First-principles data

Formula  Space group  System  Functional  Remark  Result
La3TiAl2O9  P-3m1  at 6 GPa  r2SCAN meta-GGA  -  a 5.366 Å; c-axis lattice parameter 6.625 Å; density ρ 6.660 g/cm³; average nearest-neighbour interatomic distance 2.036 Å; minimum first-shell distance around O 1.861 Å; largest O–ligand distance in the first coordination shell 1.968 Å
Np2Te5  P42/nmc  -  HSE06 hybrid DFT  doubtful: the k-mesh, or the interpolation on it, may be too coarse  highest spin magnetic moment among all atomic sites 3.718 μB
GeSi3Ti3Zr  Pm  +1.8% shear deformation between [100] and [010]  HSE06 hybrid DFT  -  near-Fermi-level density of states (DOS, window half-width ≈ 0.2 eV) 0.246 states/eV per atom
AsCu3Se4  Pm  -  r2SCAN meta-GGA  -  atomic volume 21.7 Å³/atom
B2OTi3  C2/m  -  r2SCAN meta-GGA  -  K0 202 GPa
Al2As3Ga4P3  P3m1  -  PET-OMAD-S (machine-learned potential)  -  atomic volume 21.5 Å³/atom
As2CeRu2  I4/mmm  +2% biaxial strain parallel to (001), zero out-of-plane strain  DFT-LDA  -  near-Fermi-level density of states (DOS, window half-width ≈ 0.2 eV) 1.702 states/eV per atom; electron spin polarization in an energy window around EF 52.91 %; highest spin magnetic moment among all atomic sites 0.513 μB
AuGeInS2Se2  C2  -  GLLB-SC  doubtful  harmonic mean of the directional hole effective masses 0.389 mₑ
Bi5P  -  sheet  SevenNet-l3i5 (machine-learned potential)  doubtful: it relaxed to a cell whose proportions differ from the given one's by over 8%  E_form 0.15 eV/atom
Co3NbTi2  Amm2  -  BEEF-vdW  doubtful: it includes the strain energy of another functional's geometry  E_form 0.09 eV/atom
Sc4Co3  R-3m  -  AM05  -  near-Fermi-level density of states (DOS, window half-width ≈ 0.2 eV) 0.612 states/eV per atom
BaSrCdLaTe4  Imma  Imma order with 100% unlike pairs  r2SCAN+SOC  doubtful: it includes the strain energy of another functional's geometry  E_form -1.52 eV/atom